First-principles data

[HSEsol] tetragonal RbNbBr₈ (No. 119): theoretical band-gap energy = 2.53 eV
[r2SCAN+U] rhombohedral Li₇Fe₆O₁₃ (No. 148): ΔHf = -1.87 eV atom⁻¹
[r2SCAN+U] trigonal KMgCr₂F₉ (No. 156): ΔHf = -3.24 eV atom⁻¹
[GW (G₀W₀@r2SCAN)] monoclinic ZnBe₄O₅ (No. 4): theoretical band-gap energy = 8.07 eV
[HSE] trigonal Li₂HfN₂ (No. 164): theoretical band-gap energy = 2.93 eV
[r²SCAN] orthorhombic Cs₂PtAs₂ (No. 67): net spin moment = 0.00 μB/atom
[r²SCAN] Li4ZrS4 (C2/m): net spin moment = 0.00 μB/atom
[r²SCAN] Ca12Ni2Zn3 (I4/mmm): cell volume per atom = 30.3 Å³ per atom
[r2SCAN+rVV10] trigonal Th₂CI₂ (No. 164): D_calc = 8.28 g/cm³, crystal binding energy relative to isolated atoms = 5.76 eV atom⁻¹, Fermi-level density of states = 0.168 per eV per atom
[an optimally tuned hybrid] orthorhombic LiAl₃P₂S₂ (No. 26): theoretical band-gap energy = 3.88 eV
[r²SCAN] tetragonal NiCuHg₄ (No. 123): cell volume per atom = 19.9 Å³ per atom
[r2SCAN+U] rhombohedral K₆Lu₅VO₁₂ (No. 160): theoretical band-gap energy = 1.46 eV
[GGA-PBE] tetragonal CsBa₂Ta₃O₈S₂ (No. 123): ΔHf = -2.58 eV atom⁻¹
[GGA-PBE] cubic Cs₂NaInF₆ (No. 225): ΔHf = -2.74 eV atom⁻¹
[r²SCAN] orthorhombic HfMoB₂ (No. 38), (001) facet: surface energy σ = 3.24 J m-2
[r2SCAN+rVV10] NaPd2AlO6 (C2/m): bulk modulus K = 71 GPa
[GGA-PBE] ScFe2P2 (I4/mmm): D_calc = 5.64 g/cm³, ΔE vs. competing phases = -37 meV/atom, crystal binding energy relative to isolated atoms = 5.17 eV atom⁻¹, Fermi-level density of states = 0.52 per eV per atom
[HSEsol] TlBi2Cl7 (P-1): ΔHf = -1.06 eV atom⁻¹
[r2SCAN+U] monoclinic RbMnCl₄ (No. 14): D_calc = 2.71 g/cm³, ΔE vs. competing phases = 38 meV/atom
[r²SCAN] hexagonal Ti₅Al₃N (No. 193): net spin moment = 0.00 μB/atom
[r²SCAN] cubic U₃Ni₃Bi₄ (No. 220): ΔHf = -0.36 eV atom⁻¹
[GGA-PBE] monoclinic V₅B₄S₄ (No. 12): bulk modulus K = 146 GPa
[GGA-PBE] cubic Ba₂XeO₆ (No. 225): D_calc = 5.60 g/cm³, crystal binding energy relative to isolated atoms = 3.53 eV atom⁻¹
[r²SCAN] trigonal La₃Cu₂Br₂ (No. 164): cell volume per atom = 27.1 Å³ per atom